Calculated properties

We ran SevenNet-l3i5 (machine-learned potential) on HfTiNi2Si2 [Amm2, No. 38] (remark: doubtful: it relaxed to a cell whose proportions differ from the given one's by over 8%) and found that its G_VRH is 40.33 GPa, its polycrystalline Young's modulus (Hill) is 112.0 GPa, its νH is 0.388, its polycrystalline P-wave velocity is 5.362 km/s, its vt (polycrystal) is 2.293 km/s and its Debye temperature from elastic constants is 316.9 K.
We ran PET-OMat-S (machine-learned potential) on K2Cu2CrTe4 [C2/m, No. 12] and found that its G_VRH is 13.01 GPa, its polycrystalline Young's modulus (Hill) is 33.82 GPa, its νH is 0.300, its polycrystalline P-wave velocity is 2.975 km/s, its vt (polycrystal) is 1.590 km/s and its Debye temperature from elastic constants is 175.1 K.
We ran PET-OMat-S (machine-learned potential) on InAl2Ga2Sb5 [Cm, No. 8] (Cm configuration) and found that its G_VRH is 25.01 GPa, its polycrystalline Young's modulus (Hill) is 62.94 GPa, its ω_max(Γ) of the simulation cell is 294.6 1/cm, its total energy with respect to the Imm2-ordered phase is -0.172 meV atom⁻¹, its νH is 0.258 and its HV (empirical estimate) is 3.776 GPa.
When Sc6RuS2 [P-62m, No. 189] is calculated with MACE-MPA-0 (machine-learned potential), the G_VRH is 27.91 GPa, the polycrystalline Young's modulus (Hill) is 75.14 GPa, the elastic stiffness constant C11 is 108.3 GPa, the elastic stiffness constant C12 is 81.74 GPa, the elastic stiffness constant C13 is 64.50 GPa and the elastic stiffness constant C33 is 98.95 GPa.
We ran PET-OMAD-S (machine-learned potential) on Cu2HgPbS3Se [P1, No. 1] (P1-ordered, unlike-pair fraction 50%) and found that its G_VRH is 16.14 GPa, its polycrystalline Young's modulus (Hill) is 44.49 GPa, its ω_max(Γ) of the simulation cell is 296.0 1/cm, its total energy with respect to the Cm-ordered phase is 1.016 meV atom⁻¹, its νH is 0.379 and its polycrystalline P-wave velocity is 3.538 km/s.
When Ru7Ir3 [P-6m2, No. 187] is calculated with PET-OMat-S (machine-learned potential), the G_VRH is 170.3 GPa, the polycrystalline Young's modulus (Hill) is 432.6 GPa, the elastic stiffness constant C11 is 557.1 GPa, the elastic stiffness constant C12 is 191.0 GPa, the elastic stiffness constant C13 is 176.3 GPa and the elastic stiffness constant C33 is 621.0 GPa.
We ran PET-OMat-S (machine-learned potential) on W3Se4 [P63/m, No. 176] (fixed Nb3Se4 cell) and found that its G_VRH is 31.44 GPa, its polycrystalline Young's modulus (Hill) is 77.99 GPa, its elastic stiffness constant C11 is 82.93 GPa, its elastic stiffness constant C12 is 23.11 GPa, its elastic stiffness constant C13 is 31.56 GPa and its elastic stiffness constant C33 is 122.2 GPa.
When CaLu2O4 [Fd-3m] is calculated with r2SCAN meta-GGA, the G_VRH is 51.66 GPa, the polycrystalline Young's modulus (Hill) is 136.9 GPa, the elastic stiffness constant C11 is 176.0 GPa, the elastic stiffness constant C12 is 107.3 GPa and the elastic stiffness constant C44 is 67.97 GPa.